First-principles data

compound	space group	system	functional	remark	result
PbZn₃S₂Se₂	Pmm2	-	HSE12s	doubtful	hole effective mass m_h* harmonically averaged over directions 0.409 m0
BaCa₂NP	P4/mmm	at p = 4.5 GPa	r2SCAN meta-GGA	-	a-axis lattice constant 4.705 angstrom; density ρ 3.789 g cm⁻³; ⟨d_NN⟩ 2.596 angstrom; shortest center-to-vertex distance in the Ca coordination polyhedron 2.353 angstrom; longest Ca–X distance (X = first-shell neighbor) 2.353 angstrom; (V − V_0)/V_0 -6.704 %
AlCo₃ intermetallic	Pm3̄m	(001) in-plane biaxial strain of +3%	SCAN	-	total magnetic moment per atom 1.13 μ_B/atom
Pd₉AuSn₂ intermetallic	P4/mmm	-	r2SCAN meta-GGA	-	enthalpy of formation -0.35 eV atom⁻¹
GeSbTe₃	R3̄	-	MACE-MPA-0+D3(BJ) (machine-learned potential)	-	volume 31.1 Å³/atom
Co₄CuAg intermetallic	P4/mmm	-	optB88-vdW	-	total magnetic moment per atom 1.04 μ_B/atom
Ca3Ga2O6	I4/mmm	-	DD-RSH-CAM	-	threshold energy for strong absorption (10 per micrometer) 5.725 eV; R(589 nm) 7.963 %; 589 nm refractive index 1.786; Im(ñ) at 589 nm 0.000; 193 nm refractive index 1.985; Im(ñ) at 193 nm 0.130
MnSn₄ intermetallic	Fmmm	-	MACE-MPA-0 (machine-learned potential)	-	volume 25.3 Å³/atom
TaRuCoNi intermetallic	Pmmm	-	DFT (PBEsol)	-	bulk modulus B_0 266 GPa
ordered PbS₀.₂₅Se₀.₇₅	Cmmm	-	r2SCAN+rVV10	-	volume 28.3 Å³/atom
strontium magnesium telluride (SrMg₂Te₃)	P3̄m1	-	HSE06 hybrid DFT	-	density ρ 4.862 g cm⁻³; ⟨d_NN⟩ 3.038 angstrom; a-axis lattice constant 4.360 angstrom; cell length c 10.77 angstrom; average Mg-site bond length (6 nearest neighbors) 3.004 angstrom
Ru₂PtNiAl₄ intermetallic	P4mm	-	optB88-vdW	-	volume 13.5 Å³/atom
ordered GeS₀.₅Te₀.₅	R3m	(0001) in-plane biaxial strain of -0.75%	DFT (PBEsol)	-	a-axis lattice constant 3.940 angstrom; cell length c 19.86 angstrom; density ρ 5.690 g cm⁻³; ⟨d_NN⟩ 2.694 angstrom; shortest center-to-vertex distance in the Te coordination polyhedron 2.799 angstrom; longest Te–X distance (X = first-shell neighbor) 3.047 angstrom
titanium cobalt phosphide (TiCoP)	F4̄3m	-	DFT (PBEsol)	-	theoretical band gap E_g 1.40 eV
magnesium tungsten oxide (Mg₃WO₆)	R3	-	DFT (PBEsol)	-	hole effective mass m_h* harmonically averaged over directions 1.904 m0; shear modulus (VRH average) 80.94 GPa; E_VRH 206.6 GPa; c11 279.9 GPa; c12 113.6 GPa
KAlSe2	I4/mcm	-2.4% biaxial strain in the (001) plane	revTPSS	doubtful	electron effective mass 0.23 m0